Computed values

When the (001) surface of FrVTe2 (C2/c) (5.6 Å film) is calculated with PBEsol+SOC, the calculated energy band gap is 0.68 eV.
We ran PET-OMAD-S (machine-learned potential) on Ca<sub>2</sub>LaAg<sub>2</sub>Al<sub>7</sub> (R-3m, rhombohedral) and found that its elastic stiffness coefficient c<sub>44</sub> is 33.16 GPa, its highest zone-center phonon frequency of the computed cell is 340.7 cm-1, its ΔE<sub>mix</sub> vs. R-3m Ca<sub>3</sub>Ag<sub>2</sub>Al<sub>7</sub> and R-3m La<sub>3</sub>Ag<sub>2</sub>Al<sub>7</sub> is -1.290 meV per atom, its Poisson's ratio ν<sub>H</sub> in the Hill approximation is 0.274, its polycrystalline longitudinal sound velocity is 5.107 km s⁻¹ and its v<sub>t</sub> (polycrystal) is 2.850 km s⁻¹.